*Mo(NH)(CO)3 → *Mo(CO)3 + *NH on β-Mo2N(001) (Mo/N-terminated)
functional: rev-vdW-DF2
remark: this method puts whole depositions too far uphill
reaction energy at infinite separation of the adsorbed species: 0.07 eV

H-free amorphous silicon oxycarbide with 9 at.% C (Si42C10O64 model), one HF molecule, at the transition state in one cell's bottleneck window, ringed by 10 silicon, 1 carbon and 9 oxygen atoms, centered 2.41 Å from the nearest atom of the unperturbed matrix, closest approach 1.63 Å between hydrogen and oxygen
functional: r²SCAN+rVV10
remark: the glass is a bond-switching model; for the intact gas, which may also react with the glass; one of the path's saddles is unconfirmed, so the barrier may be too low
highest harmonic frequency from the guest-only partial Hessian: 3570 cm-1
harmonic wavenumber ν̃ of the 2nd highest guest mode in a rigid glass matrix: 660 cm-1
3rd largest harmonic wavenumber of the guest species with the host immobilized: 640 cm-1
4th highest harmonic vibrational wavenumber of the guest in the rigid glass: 280 cm-1
5th highest harmonic vibrational wavenumber of the guest in the rigid glass: 170 cm-1

gas-phase ion-pair production with cation rearrangement (e⁻ + GeCl3(OSiH3) → GeCl3⁻ + SiH3O⁺ + e⁻)
functional: PBE0-D3(BJ)//ωB97X-D3(BJ)
remark: not checked against measurements
thermodynamic threshold (T = 0 K): 6.67 eV

Lu-Ni-Al compound LuNiAl2 (Cmcm), crystal structure from r2SCAN, cell edges a, c, b in order of increasing length
functional: r2SCAN
specific Sharvin conductance, (001) plane: 0.331 ×10¹⁵ S/m²
specific Sharvin conductance, (100) plane: 0.552 ×10¹⁵ S/m²
specific Sharvin conductance, (010) plane: 0.374 ×10¹⁵ S/m²
specific Sharvin conductance, (110) plane: 0.546 ×10¹⁵ S/m²
specific Sharvin conductance, (101) plane: 0.505 ×10¹⁵ S/m²
specific Sharvin conductance, (011) plane: 0.385 ×10¹⁵ S/m²

OH-terminated α-cristobalite SiO2(101) bearing 4.9 single Si–OH groups per square nanometer, C atom (in a molecule with no bond to the surface; bonded to 3 H and C; one of 2 alike) of intact adsorbed SiMe3(NEt2), adsorption density 0.61 nm⁻²
functional: HSE06 ΔSCF on r²SCAN+rVV10 geometries
remark: not checked against measurements
core-level C 1s binding-energy shift (relative to C bonded to 3 H and C in gaseous SiMe3(NEt2)): -0.01 eV

ZrO2 with the monoclinic P21/c structure, B acceptors on 12.5% of the cation sublattice, O-site vacancies (3.12%) providing charge compensation, cell and ions relaxed to zero stress, single Zr28B4O62 SQS cell
functional: PBEsol
remark: not checked against measurements
tr(ε∞)/3: 4.92

Hf(NH)Br2(ad) → Hf(HBr)NBr(ad) on HfN(100) (Hf/N-terminated)
functional: harmonic transition-state theory on r²SCAN+rVV10//rev-vdW-DF2
remark: the same calculation in rev-vdW-DF2 missed its lab check on barriers; the program warned about an electronic state; probably too high; only an estimate, as no saddle converged
lg(k_fwd/s⁻¹) at 200 °C: -20.4
lg(k_fwd/s⁻¹) at 300 °C: -14.3
lg(k_fwd/s⁻¹) at 400 °C: -10.1
log10(k_−1/s⁻¹), reverse step, T = 300 °C: 11.7

amorphous InGaZnO4 with 6.9 OH/nm², (dimethylamino)trimethylsilane adsorbed, 1.16 nm² surface unit cell
functional: transition-state theory on r²SCAN+rVV10
remark: not checked against measurements; one patch of a glass that a learned potential made; the slab has a lower form
Arrhenius desorption activation energy of the intact molecule at 250 °C: 0.93 eV
log10 of the prefactor of molecular desorption in s⁻¹ at 250 °C: 19.3
log10 of the first-order rate constant for molecular desorption in s⁻¹ at 150 °C: 8.2
log10 of the first-order rate constant for molecular desorption in s⁻¹ at 250 °C: 10.4
log10 of the first-order rate constant for molecular desorption in s⁻¹ at 350 °C: 11.8
log10 of the first-order rate constant for molecular desorption in s⁻¹ at 450 °C: 12.8

4H-SiC, chromium-for-silicon substitution, 4H polytype, charge +1, spin 1/2, on the hexagonal site of Si, about C1 symmetry, nucleus: Si with 4 C at 1.88 to 1.90 Å, 3.1 Å from the atom with the most spin, mean of 2 alike
functional: r²SCAN on HSE06 geometries
local spin population from Voronoi analysis: 0.013 electrons

gas-phase dissociative electron attachment e⁻ + PHMe2 → PHMe⁻ + CH3
functional: r²SCAN-D4//ωB97X-D3(BJ)
remark: not checked against measurements
thermodynamic threshold (T = 0 K): 2.05 eV

HfO2 with the monoclinic P21/c structure, Er acceptors on 6.25% of the cation sublattice, O-site vacancies (1.56%) providing charge compensation, in-plane lattice fixed to the polar phase's (001) plane at +2% biaxial strain, most stable orientation of this phase, one Hf30Er2O63 special quasirandom structure
functional: r²SCAN+rVV10
V per cation: 34.81 Å^3
mean of the two in-plane normal stresses (positive in tension): -0.1 GPa

monoclinic ZrO2, defect pair of interstitial hydrogen and a native oxygen interstitial, charge 0, spin 1/2, about C1 symmetry, nucleus: Zr with 8 O at 2.06 to 2.36 Å, 4.26 Å from the atom with the most spin
functional: PBEsol on HSE06 geometries
remark: this charge is never the stable one; the isotropic part is numerically unsure by about 3 MHz; the isotropic part lacks core polarization
⁹¹Zr isotropic hyperfine coupling constant: -4.90 MHz

electron-impact ion-pair formation from gas-phase GaBr2I giving GaBr2⁺ and I⁻
functional: ωB97M-V//ωB97X-D3(BJ)
remark: not checked against measurements
thermodynamic threshold (T = 0 K): 7.64 eV

bare Mo(110) versus methylated amorphous SiO2 (a model of SiOCH), with 2.8 Si-CH3 and 1.4 OH per nm², initial uptake of MoCl5 after the inhibitor ethanol (100 Pa; a layer with a one-molecule gap in each cell wherever it stays), precursor pressure of 10 Pa
functional: transition-state theory on r²SCAN+rVV10 (no better than guessing on published processes)
remark: this method missed its lab check on sticking probabilities; first steps on ideal surfaces, not a film's selectivity; one patch of a glass that a learned potential made; the slab may have a lower form; this approach missed its lab check on selectivity; uptake on Mo(110) is rough; uptake on SiOCH is rough
log10 of the uptake rate ratio of Mo(110) to SiOCH at 250 °C: 3.3
log10 of the uptake rate ratio of Mo(110) to SiOCH at 400 °C: 3.7
log10 of the uptake rate ratio of Mo(110) to SiOCH at 550 °C: 3.9

Al(C2H5)2Cl(ads) → Al(C2H5)Cl(ads) + C2H5(ads) on Al3Ta(110) with Al termination
functional: rev-vdW-DF2
remark: this method missed its lab check; no saddle was found on the path; the top lies below the separated reactants or products
proposed-path barrier height above the adsorbed initial state: 0.03 eV
apparent barrier along the proposed path, referenced to the gas-phase reactant: -1.67 eV

Ni-Al compound NiAl (Pm-3m), isolated [100] nanowire with a diameter of 0.79 nm, made, wire stoichiometry Al6Ni6, 12 atoms in the 1D unit cell
functional: RPBE on rescaled r²SCAN geometries
remark: not checked against measurements
formation energy per atom relative to the parent bulk crystal at 0 K: 0.707 eV per atom
effective surface energy γ_eff at 0 K (excess energy per nominal area): 1.84 J/m^2